- ScPtZn [No. 63]: r2SCAN plasma energy in r2SCAN 4.96 eV, resistivity at 300 K of a square wire 8 nm wide in r2SCAN 18.1 μΩ cm, phonon-limited resistivity at 77 K by Ziman's formula in r2SCAN 2.45 μΩ cm, Drude lifetime of the electrons at 300 K in r2SCAN 13.7 fs, rise of the phonon-limited resistivity with temperature at 300 K 0.359 % per K, ratio of the highest to the lowest resistivity by direction in r2SCAN 2.62